Simulation summary

Q: What does PET-MAD-S 1.6 (machine-learned potential) give for Al7P4SbAs2 (space group P1)?
A: The modulus of rigidity (Hill average) is 41.83 GPa, the Hill Young's modulus EH is 104.6 GPa, the maximum phonon frequency at Γ (simulation cell) is 416.3 cm⁻¹, the energy relative to the composition-weighted average of Al7P4Sb3 and Al7P4As3 in their R3 forms is 8.010 meV/atom, the Poisson's ratio (Hill) is 0.251 and the empirical-model Hv is 6.317 GPa.